Calculated properties

| Compound | Space group | System | Method | Result | lab value |
|---|---|---|---|---|---|
| GaAl4P5 | I-4m2 | +0.5% biaxial strain parallel to (001) | GGA-PBE | lattice constant a 3.916 Å; lattice constant c 27.36 Å; density 2.633 g/cm³; mean distance to the nearest neighbour 2.387 Å; shortest distance from Al to its first shell of neighbours 2.384 Å; longest distance from Al to its first shell of neighbours 2.388 Å | - |
| TiSnSe4 | P2/m | - | rVV10 | lattice constant a 5.985 Å; lattice constant b 3.733 Å; lattice constant c 6.743 Å; density 5.319 g/cm³; mean distance to the nearest neighbour 2.637 Å; β of the conventional cell 90.33 ° | - |
| hexagonal cadmium telluride | - | 2 GPa | GGA-PBEsol | lattice constant a 4.524 Å; lattice constant c 7.429 Å; density 6.055 g/cm³; mean distance to the nearest neighbour 2.775 Å; shortest distance from Cd to its first shell of neighbours 2.775 Å; longest distance from Cd to its first shell of neighbours 2.778 Å | CdTe (hexagonal, P63mc) at ambient pressure: a = 4.57, c = 7.47 Å; CdTe (wurtzite, P63mc) at ambient pressure: density = 5.9 g/cm³ (300 K) |
| AuNiO2 | P63/mmc | -1.5% uniaxial strain along [1-100] | GGA-PBEsol | lattice constant a 2.896 Å; lattice constant c 12.08 Å; density 10.76 g/cm³; mean distance to the nearest neighbour 1.956 Å; shortest distance from Au to its first shell of neighbours 2.050 Å; longest distance from Au to its first shell of neighbours 2.050 Å | - |
| titanium oxyfluoride | P4/mmm | 4.5 GPa | DFT-LDA | lattice constant a 3.815 Å; lattice constant c 3.621 Å; density 3.210 g/cm³; mean distance to the nearest neighbour 1.859 Å; shortest distance from O to its first shell of neighbours 1.811 Å; longest distance from O to its first shell of neighbours 1.811 Å | TiOF2 (cubic, Pm-3m) at ambient pressure: density = 3.09 g/cm³ (X-ray diffraction) |
| TiRu2Al | P4/mmm | - | GGA-PBEsol | lattice constant a 3.019 Å; lattice constant c 5.997 Å; density 8.413 g/cm³; mean distance to the nearest neighbour 2.605 Å; shortest distance from Ti to its first shell of neighbours 2.617 Å; longest distance from Ti to its first shell of neighbours 2.617 Å | - |
| Pt8In2Te | P4/mmm | -4.5% biaxial strain parallel to (001) | GGA-PBEsol | lattice constant a 3.831 Å; lattice constant c 12.26 Å; density 17.69 g/cm³; mean distance to the nearest neighbour 2.710 Å; shortest distance from Pt to its first shell of neighbours 2.709 Å; longest distance from Pt to its first shell of neighbours 2.858 Å | - |
| In12P6As3BiSb2 | P1 | - | GGA-PBEsol | lattice constant a 8.646 Å; lattice constant b 9.646 Å; lattice constant c 9.662 Å; density 5.441 g/cm³; mean distance to the nearest neighbour 2.596 Å | - |
| Ru2IrCuAl2 | P4/mmm | - | GGA-PBE | lattice constant a 2.988 Å; lattice constant c 9.024 Å; density 10.55 g/cm³; mean distance to the nearest neighbour 2.587 Å | - |
| Co2OS | P-4m2 | ferromagnetic order | GGA-PBE | lattice constant a 2.972 Å; lattice constant c 5.575 Å; density 5.594 g/cm³; mean distance to the nearest neighbour 1.985 Å | - |
| RbPbI2Br | P4/mmm | 3 GPa | GGA-PBE | lattice constant a 6.115 Å; lattice constant c 5.710 Å; density 4.872 g/cm³; mean distance to the nearest neighbour 3.201 Å; shortest distance from I to its first shell of neighbours 3.057 Å; longest distance from I to its first shell of neighbours 3.057 Å | - |
| ScLuO3 | R-3c | - | GGA-PBE | lattice constant a 5.646 Å; lattice constant c 14.59 Å; density 6.627 g/cm³; mean distance to the nearest neighbour 2.024 Å | - |
| SnBiSbTe4 | - | ultrathin sheet | GGA-PBE | lattice constant a 4.414 Å; mean distance to the nearest neighbour 3.107 Å; height between the outermost atoms 11.23 Å | - |
| antimony telluride | R-3m | -1% biaxial strain parallel to (0001) | PBE+D3(BJ) | lattice constant a 4.231 Å; lattice constant c 30.14 Å; density 6.676 g/cm³; mean distance to the nearest neighbour 3.026 Å; shortest distance from Sb to its first shell of neighbours 2.997 Å; longest distance from Sb to its first shell of neighbours 3.142 Å | unstrained Sb2Te3 (R-3m): density = 6.57 g/cm³; unstrained Sb2Te3 (tetradymite type, R-3m): a = 4.25, c = 30.4 Å (hexagonal axes) |
| rhombohedral lanthanum aluminate | - | +1.5% uniaxial strain parallel to [11-20] | GGA-PBEsol | lattice constant a 5.346 Å; lattice constant c 13.04 Å; density 6.532 g/cm³; mean distance to the nearest neighbour 2.015 Å; shortest distance from Al to its first shell of neighbours 1.894 Å; longest distance from Al to its first shell of neighbours 1.912 Å | unstrained LaAlO3 (pseudocubic, R-3c): a = 3.788 Å (single crystal, pseudocubic cell); unstrained LaAlO3 (rhombohedral perovskite, R-3c): density = 6.51 g/cm³ |
| tin monoxide | Pmn21 | -3% biaxial strain parallel to (010) | r2SCAN+rVV10 | lattice constant a 3.204 Å; lattice constant b 5.821 Å; lattice constant c 3.880 Å; density 6.182 g/cm³; mean distance to the nearest neighbour 2.119 Å; shortest distance from Sn to its first shell of neighbours 2.119 Å | unstrained SnO (P4/nmm): density = 6.5 g/cm³ |
| Si4C | C2/m | - | GGA-PBEsol | lattice constant a 11.74 Å; lattice constant b 3.606 Å; lattice constant c 8.709 Å; density 2.569 g/cm³; mean distance to the nearest neighbour 2.063 Å; β of the conventional cell 119.3 ° | - |
| Sr2HfTiO6 | Fm-3m | +0.8% biaxial strain in the (111) plane | GGA-PBE | lattice constant a 8.104 Å; density 6.211 g/cm³; mean distance to the nearest neighbour 2.160 Å; shortest distance from O to its first shell of neighbours 1.978 Å; longest distance from O to its first shell of neighbours 2.074 Å; strain normal to the (111) plane -0.573 % | - |
| WMo2SnTe8 | - | ultrathin sheet, uniaxially strained in-plane by +0.75%, normal to a shortest lattice vector | PBE+D3(BJ) | lattice constant a 3.491 Å; lattice constant b 6.313 Å; mean distance to the nearest neighbour 2.774 Å; height between the outermost atoms 11.24 Å; shortest distance from Sn to its first shell of neighbours 2.889 Å; longest distance from Sn to its first shell of neighbours 3.491 Å | - |
| InBNP | P3m1 | - | GGA-PBEsol | lattice constant a 3.340 Å; lattice constant c 5.677 Å; density 5.167 g/cm³; mean distance to the nearest neighbour 1.815 Å; shortest distance from B to its first shell of neighbours 1.534 Å; longest distance from B to its first shell of neighbours 1.534 Å | - |
| MoSiC2 | P3m1 | - | DFT-LDA | lattice constant a 3.071 Å; lattice constant c 10.91 Å; density 5.518 g/cm³; mean distance to the nearest neighbour 1.900 Å; shortest distance from C to its first shell of neighbours 1.868 Å; longest distance from C to its first shell of neighbours 2.092 Å | - |
| SnMoO4 | Cmmm | +1.5% biaxial strain in the (001) plane | GGA-PBE | lattice constant a 6.838 Å; lattice constant b 6.858 Å; lattice constant c 3.191 Å; density 6.185 g/cm³; mean distance to the nearest neighbour 2.059 Å; shortest distance from Sn to its first shell of neighbours 2.100 Å | - |
| AgCuCl2 | P3m1 | 6 GPa | GGA-PBE | lattice constant a 3.579 Å; lattice constant c 7.193 Å; density 5.044 g/cm³; mean distance to the nearest neighbour 2.274 Å; shortest distance from Cu to its first shell of neighbours 2.183 Å; longest distance from Cu to its first shell of neighbours 2.308 Å | - |
| graphite (carbon) | P63/mmc | - | rev-vdW-DF2 | lattice constant a 2.468 Å; lattice constant c 6.619 Å; density 2.284 g/cm³; mean distance to the nearest neighbour 1.425 Å; shortest distance from C to another atom 1.425 Å | a = 2.461, c = 6.709 Å (hexagonal graphite, 293 K, average of several determinations, X-ray diffraction), density = 2.2 g/cm³ (pyrolytic graphite, 298 K) |